Computed values

| crystal | space group | case | functional | remark | result |
|---|---|---|---|---|---|
| fcc Rh Σ9[1-10](11 11 -1)/(-1-11) ATGB | - | - | DFT (r2SCAN) | - | shortest rhodium-rhodium distance 2.34 Å |
| Cu | Fm-3m | free-standing 0.88 nm thick (110) film, 7 atomic layers | DFT (r2SCAN) | this method missed its lab check on elements' work functions | workfunction ϕ 4.31 eV |
| CuAu-I ordered In0.5Ga0.5As | - | S_As center, net charge +1 e, In/Ga ordering on alternate (001) planes, unlike the near-random real alloy | DFT (r2SCAN) | such values missed their lab check, which had only other elements; one k-point can split like atoms by about 0.3 eV | Ga 2p core-electron binding energy shift ΔCEBE referenced to defect-free bulk (initial-state model, mean of 2 atoms at a distance of 2.5 Å from the defect centre) 0.64 eV; In 3d core-electron binding energy shift ΔCEBE referenced to defect-free bulk (initial-state model, mean of 2 atoms at a distance of 2.7 Å from the defect centre) 0.64 eV |
| hydroxyl-covered monoclinic HfO2(-111) with OH densities of 2.3 nm⁻² (terminal) and 2.3 nm⁻² (bridging) | - | B atom (in B2H6; bonded to 3 H, and to O of the surface) of reacted B2H6 (rearranged), θ = 0.76 nm⁻² | r²SCAN on r²SCAN+rVV10 geometries | other products may be lower | B Bader charge (ground state) 1.98 e; atoms-in-molecules (AIM) charge on B with the core vacancy present and its charge counted 0.58 e; Bader electron gain ΔN of the adsorbate in response to core ionization (overestimates the transferred charge) 0.43 |
| gas-phase dissociation Te(OH)(OiPr) → Te(OH) + OiPr | - | - | B2GP-PLYP-D3(BJ)//ωB97X-D3(BJ) | not checked against measurements | bond dissociation energy D_0 2.49 eV |
| amorphous mixed oxide of indium, gallium and zinc in the atomic proportions 1:4:1 | - | Ga atom (bonded to 4 O; 2.42 Å from the defect) (the higher in coupling of 2 such) at interstitial H (charge -1; as a hydroxyl; nearest metals Ga at 2.4 Å, Ga at 2.4 Å, Ga at 2.4 Å, Ga at 2.5 Å and Ga at 2.8 Å) | LAK on r²SCAN geometries | such values missed their lab check; a learned potential made the glass; it may ionize in a larger cell; metals trap two of the electrons, and in HSE06 such forms are almost never as stable as charge +1 | gallium-71 quadrupolar coupling C_Q 6.2 MHz |
| thermal ALD of CuAl2 on Al-terminated θ-CuAl2(001) from Cu(P(CH3)3)Cp, then Al(N(CH3)2)3, then H2 | - | doses: 10 Pa for 2 s then 100 Pa for 10 s then 100 Pa for 10 s, with 5 s purges | a mean-field microkinetic model on r²SCAN+rVV10//rev-vdW-DF2 (worse than guessing on published processes) | this model missed its lab check; the precursor already loosens a ligand as it lands; the model has no sink for the precursor's carbon, so any that stays limits growth; saturation is unsure, as dense layers rebuild the surface; growth, off the film's composition, with solid C favoured; the co-reactant alone keeps depositing its own metal | net Al GPC at 200 °C 0.093 atoms/nm²; net Cu GPC at 200 °C 0.26 atoms/nm² |
| N adsorbed on free-standing monolayer 1T-HfS2 | - | - | hybrid DFT (HSE06) | the same atoms are lower as another defect; such sites, shapes and spins missed their lab check | overall spin moment when the charge is +1 0.0 μ_B; nearest-neighbour N–S distance in charge state +1 1.75 Å; N atom height h relative to the outer atomic plane of the sheet at charge +1 0.47 Å; q_Bader(N), charge state +1 -1.05 e; overall spin moment when the charge is 0 1 μ_B; nearest-neighbour N–S distance in charge state 0 1.64 Å |
| reaction EtCpH* → (EtCp)* + H* on Si-terminated CoSi2(111) | - | EtCpH: 1-ethylcyclopentadiene | optB88-vdW//rev-vdW-DF2 | the same calculation in rev-vdW-DF2 missed its lab check | transition-state energy relative to the adsorbed reactant 0.74 eV; transition-state energy referenced to the vapor-phase reactant -0.34 eV |
| AlN(10-10), with one NH2 on each top Al and one H on each top N | - | band of the antisymmetric N-H stretch of weakly hydrogen-bonded NH2 bonded to Al (3 modes per cell) at the reacting site after the step N-H* + HfCl4 → N-HfCl3* + HCl, 0.9 nm² cell | HSE06-D3(BJ) | the product may have lower forms | intensity-weighted mean harmonic frequency 3604 1/cm |
| Si(111) terminated with one F per outermost Si atom | - | etch step F2(g) → F (on a further Si) + F (on its neighbour Si and a further Si), with the surface's Si-Si parted (the first reaction of F2 near the Si-Si back bond of (*Si)3SiF), periodic surface cell, 1.15 nm² in area | RPBE//r²SCAN+rVV10 | not checked against measurements | adsorption energy before reaction (negative if bound) 0.09 eV; reaction energy relative to the separated reactants -4.52 eV |
| vacancy-compensated Ca-doped Pca2₁ Hf0.5Zr0.5O2, Ca on 3.12% of cation sites and vacancies on 1.56% of O sites | - | (111) thin film under +3% epitaxial strain, equal biaxial, one Zr16Hf15CaO63 SQS supercell, single-domain, Cartesian 1 along the longest lattice vector of the polar cell, 3 along +P with fluorite as the zero of polarization | DFT (r2SCAN) | not checked against measurements | stress-form piezoelectric constant (e33) -1.56 C/m²; stress-form piezoelectric constant (e31) -3.68 C/m²; stress-form piezoelectric constant (e32) -2.38 C/m²; stress-form piezoelectric constant (e15) -0.54 C/m²; stress-form piezoelectric constant (e24) 0.76 C/m² |
| CH2CHCH2O on Ru(0001) | - | - | RPBE//rev-vdW-DF2 | the same calculation in rev-vdW-DF2 missed its lab check | E_form (ref. CH4(g), H2O(g), H2(g)) 3.69 eV |
| CH2C(CH2)N adsorbed on Ni/Si-terminated NiSi(111) | - | - | rev-vdW-DF2 | the surface itself rearranges | nearest surface Si distance from adsorbate C 1.97 Å; nearest surface Si distance from adsorbate N 1.76 Å; nearest surface Ni distance from adsorbate N 1.96 Å; d_C–H of the adsorbed species 1.10 Å; length of the longest C-C bond within the adsorbed species 1.48 Å; d_C–N of the adsorbed species 1.31 Å |
| amorphous Al2O3 with 7.2 OH per nm² | - | surface Al atom (bonded to 4 O, and to Si of the adsorbate; 1.6 Å below the adsorbate-free surface's top heavy atom) beside reacted SiCl2 (turned into Cl2HOSi (with OH from the slab, on Al)), coverage 0.90 per nm² | r²SCAN ΔSCF on r²SCAN+rVV10 geometries | its lab check passed, but had no case like this; one small patch, and a learned potential made the glass; the surface is metastable, as it has a lower form; other products may be lower | XPS chemical shift of Al 2p3/2 from the substrate component -0.25 eV; initial-state term of ΔEB(Al 2p3/2) relative to the substrate line -0.04 eV; screening component of the substrate-referenced aluminum 2p3/2 binding-energy shift -0.21 eV |
| HCOOH* → COOH* + H* on Mo(110) | - | - | r²SCAN+rVV10//rev-vdW-DF2 | the same calculation in rev-vdW-DF2 missed its lab check | transition-state energy relative to the adsorbed reactant 0.41 eV; transition-state energy referenced to the vapor-phase reactant -1.53 eV |
| clean TiC(100) | - | MoF6 adsorbed, 1.21 nm² of surface per supercell | rev-vdW-DF2//r²SCAN+rVV10 | not checked against measurements | molecular adsorption energy, E(surface + molecule) − E(surface) − E(molecule) -2.42 eV |
| yttrium monosilicide | Cmcm, No. 63 | Vac_Si center | DFT (r2SCAN) | not checked against measurements; uses lower magnetic states in which it wasn't relaxed | saddle-point volume minus initial-state volume for a jump along c -0.3 Å^3; effective attempt frequency from the Vineyard formula, c direction 27 THz; magnitude of the imaginary frequency at the saddle point along c 4.7 THz |
| hydroxylated m-ZrO2(-111) surface (4.5 bridging OH/nm²) | - | tetrakis(dimethylamido)hafnium adsorbed on a full inhibitor layer of butanethiol (bound by BuSH + OH* → C4H9S* + H2O; 3.0 per nm²), supercell area 1.33 nm², p_gas = 10 Pa | transition-state theory on optB88-vdW//r²SCAN+rVV10 | not checked against measurements; with estimated vibrations | common logarithm of the fraction of sites occupied by the intact molecule at equilibrium at 250 °C, disregarding reactions -3.7 |
| hydroxylated MgO(111), with 13.1 bridging OH per nm² | - | band of the rock of CH3 bonded to Si (the highest in wavenumber of 3 such; 3 modes per cell) at the reacting site after the step O-H* + SiMe3(NMe2) → O-SiMe3* + HNMe2, computational cell 0.9 nm² in area | r²SCAN+rVV10 | such values missed their lab check in r2SCAN+rVV10; the product may have lower forms | lowest harmonic normal-mode frequency within the band 826 1/cm; max. harmonic freq. in the band 835 1/cm |
| InGaZnO4 in the amorphous phase | - | O atom (neighbours Ga at 1.84 Å (which has 4 O), Zn at 1.89 Å (3 O), Zn at 2.03 Å (4 O); 3.07 Å from the defect) at interstitial H (charge 0; as H on metal; nearest metals Zn at 1.7 Å, Zn at 1.7 Å, Ga at 3.1 Å, Ga at 3.2 Å and Zn at 3.4 Å) | HSE06 on r²SCAN geometries | a learned potential made the glass; the structure isn't a minimum in HSE06; this form is never the stable one in HSE06 | local s spin magnetization inside the PAW sphere 0.002 electrons; np↑ − np↓ within the atomic PAW sphere 0.080 electrons |
| Rh_2 on F-terminated TiN(111), F filling every site of the next N layer | - | most stable structure found, including reactions with the surface | RPBE | the same calculation in r2SCAN+rVV10 missed its lab check; it reacts with the surface, and a lower structure may well be missing; an idealized termination | energy released per atom when isolated adatoms aggregate into the cluster (positive if exothermic) 1.12 eV; formation energy per atom with respect to bulk metal 2.28 eV; binding energy per atom relative to free atoms (positive = bound) 2.71 eV |
| reaction MnOBr(g) + e⁻ → MnO(g) + Br⁻(g) | - | - | B2GP-PLYP-D3(BJ)//ωB97X-D3(BJ) | not checked against measurements | thermodynamic threshold energy at 0 K 0.16 eV |
| amorphous Ta2O5 with 4.7 OH per nm², carrying the product of O-H* + MoO2Cl2 → O-MoO2Cl* + HCl | - | reaction MoO2Cl* + H2 → MoHO2* + HCl, supercell area 1.27 nm², p_gas = 10 Pa | transition-state theory on r²SCAN+rVV10 | not checked against measurements; one patch of a glass that a learned potential made; the precursor's own reaction is doubtful; the reference surface relaxed to a lower form; the slab has a lower form | log10(net TOF / s⁻¹) at 150 °C, without competing reactions -13.4; log10(net TOF / s⁻¹) at 250 °C, without competing reactions -10.4; log10(net TOF / s⁻¹) at 350 °C, without competing reactions -8.4; log10(net TOF / s⁻¹) at 450 °C, without competing reactions -6.9 |
| gaseous GeH3Br⁻ | - | doublet, anion of: bromogermane | ωB97X-D3(BJ) | - | zero-point vibrational energy 0.562 eV; smallest harmonic wavenumber 113 1/cm; largest harmonic wavenumber 2035 1/cm |
| Sb-doped 3C-SiC (F-43m) with 3.12% of the C sites substituted (1.5×10²¹ cm⁻³) | - | periodic charge-neutral doping, pristine r2SCAN lattice constants | DFT (r2SCAN) | the same calculation in HSE06 missed its lab check | SOC-induced change in the optical effective mass (undoped host, rigid-band approximation, same electron concentration) 0.0 % |
| the gas-phase reaction Te(NH2)2 → Te(NH2) + NH2 | - | - | a collision-limit estimate on ωB97M(2)//PBE0-D3(BJ) | not checked against measurements | common logarithm of an upper bound on the high-pressure-limit rate constant in s⁻¹ at 200 °C -7.8; common logarithm of an upper bound on the high-pressure-limit rate constant in s⁻¹ at 300 °C -3.3; common logarithm of an upper bound on the high-pressure-limit rate constant in s⁻¹ at 400 °C -0.1 |
| gas-phase reaction AlHBr2 → AlBr2 + H | - | - | rev-vdW-DF2//PBE0-D3(BJ) | not checked against measurements | ΔHr(T = 298 K) 331.3 kJ/mol |
| amorphous mixed oxide of indium, gallium and zinc in the atomic proportions 2:2:1 | - | Ga atom (neighbours O at 1.88, 1.92, 1.92, 1.96 and 1.98 Å; nearest metal Zn at 3.15 Å), undefected host, quenched structure no. 3 | DFT (r2SCAN) | not checked against measurements; a learned potential made the glass | initial-state ΔBE(Ga 1s) vs. the Ga mean in the defect-free film -0.13 eV |
| scandium trialuminide | Pm-3m, No. 221 | Fe_Sc center, Δμi ≤ 0 and vacancy E_f ≥ 0 as the only bounds on the rich limits, no limits from other compounds | PBEsol on r²SCAN geometries | not checked against measurements | heat of solution of bulk iron at the Al-rich limit 0.57 eV; heat of solution of bulk iron at the Sc-rich limit 2.47 eV |
| 2H-stacked WSe2 (P63/mmc) in which arsenic substitutes for 1.56% of the selenium atoms (impurity density 5.0×10²⁰ cm⁻³) | - | bulk layered structure, periodically repeated neutral impurities, r2SCAN+rVV10 lattice of the pure host, spin-orbit coupling not included | LAK on r²SCAN+rVV10 geometries | the same calculation in HSE06 missed its lab check; the sampled k-points may miss some valleys | m*h,opt of the undoped host at matched carrier density with jellium compensation 0.838 m₀; unscreened plasma energy Ep of the host crystal with the same hole density compensated by jellium instead of dopant ions 0.910 eV |
| α-cristobalite SiO2(101) with 4.9 single silanols per nm² | - | band of the bend of OH bonded to Si (mixed with the motion of the slab's own bonds; the higher in wavenumber of 2 such; 2 modes per cell) at the reacting site before the step O-H* + SiMe3Cl → O-SiMe2Cl* + CH4, 1.6 nm² cell | DFT (PBEsol) | not checked against measurements | out-of-plane IR intensity per cell 27 km/mol |